HISS gives a Sc_Ga-Vac_Ga pair in wurtzite gallium mononitride in P63mc, No. 186 (spin magnetic moments of 3 and 2 μB in charge states 0 and -1, respectively) (remark: the spin is unsure) an offset ΔQ of the potential energy curve minima for charge states 0 and -1 of 2.03 amu^½ Å and a largest single-atom relaxation between charge states 0 and -1 of 0.13 Å.